Simulation summary

According to DFT (r2SCAN), Mg5Ni2O8 (space group P-3m1, No. 164) has a theoretical band gap of 0.84 eV. At the AFQMC on cohesion (against r²SCAN) level, disilicon dinitride oxide (Si2ON2) (space group Cmc21, No. 36) shows a correction by AFQMC to the cohesive energy of 0.05 eV per atom. According to DFT (r2SCAN), BaCrHfO6 (space group P-1) (no spin) has a theoretical band gap of 2.15 eV. At the DFT (r2SCAN) level, CoHfSn (space group P-62m, No. 189) shows a shear modulus of 80 GPa and a Young's modulus of 204 GPa.